Calculated properties

## freestanding (111)-oriented cubic fluorite CeO$_2$ (Fm-3m) film 5 cation layers thick, each surface carrying 1 added H$_2$O per 51 Å²
r2SCAN+rVV10 results
remark: not checked against measurements
surface stress along the 7.67 Å cell edge (tensile positive): 3.32 N/m
transverse surface stress (90° to the 7.67 Å cell axis, tensile > 0): 3.24 N/m
magnitude of the shear component of the surface stress along the 7.67 Å axis: 0.03 N/m